Calculated properties

| Crystal | Space group | Method | Result |
|---|---|---|---|
| Re3Te4Br | P-1 | r2SCAN+rVV10 | volume 26.5 Å³/atom |
| chromium(III) vanadate (CrVO4) | Cc | GGA-PBE | net magnetic moment 0.00 μB/atom |